*MoI$_{2}$ → *MoI + *I on Mo(110) predosed with nitrogen to 10.7 atoms nm⁻², A = 1.12 nm² by RPBE//rev-vdW-DF2 (remark: the layer rearranges into a lower form than its reference; the surface itself rearranges; the layer has a lower arrangement that the search missed; the barrier may be too high, as the path starts above the reactants' lowest state; the layer rearranges into a higher form than its reference, and a lower one may exist) => E$_{a}$ of the reverse step, with the products adsorbed apart as the reference 2.24 eV